revTPSS run on Mg2Cd2TeSe3 in C2 (remark: doubtful: it includes the strain energy of another functional's geometry) finished: energy of mixing from MgCdTe2 and MgCdSe2 in the I-42d structure = 7.891 meV/atom
revTPSS run on MgCdTeSe in I212121 (remark: doubtful: it includes the strain energy of another functional's geometry) finished: energy of mixing from MgCdTe2 and MgCdSe2 in the I-42d structure = 14.59 meV/atom